Simulation summary

According to PBEsol+D3, ordered Ba0.25Sr0.75Po (space group Pm-3m, cubic) has an electron effective mass of 0.27 m_e.

According to PET-OMat-S (machine-learned potential), Pu4BiSb3 (space group Pm-3m, cubic) has a formation energy of -0.61 eV/atom.

According to hybrid DFT (HSE06), a Be dopant on a Pt site in PtN2 (space group Pa-3, cubic) (1 of 8 replaced) has a calculated widest gap near the Fermi level of 1.780 eV and a calculated gap between filled and empty levels of 0.000 eV.

According to r²SCAN+rVV10, a (110)-oriented surface of Au5Ag4Al (space group P4/mmm, tetragonal) (6.2 Å thick film) has a work function of 4.65 eV.

According to DFT (LDA), a neutral Ge monovacancy (site 5 of 5) in ordered Sn0.1Ge0.9 (space group Imm2, orthorhombic) (30-atom supercell, Ge-rich conditions) (remark: doubtful: it includes the strain energy of another functional's geometry) has a formation energy of 2.92 eV.

At the optB88-vdW level, a neutral Ti-on-Mo antisite (site 1 of 3) in Zr2TiMo3N6 (space group P312, trigonal) (supercell size: 36 atoms, reference: pure elements) (remark: doubtful: it includes the strain energy of another functional's geometry) shows a formation energy of -2.30 eV.

At the r²SCAN+rVV10 level, Sb substituting for Te (site 2 of 2) in Pt2S2SeTe (space group P3m1) (1 in 6) shows a substitution energy of 0.03 eV.

According to r²SCAN+D3(BJ), a (110)-oriented surface of ordered Ba0.25Sr0.75S (space group P4/mmm, tetragonal) (12.2 Å thick film) has an ionization potential of 4.49 eV.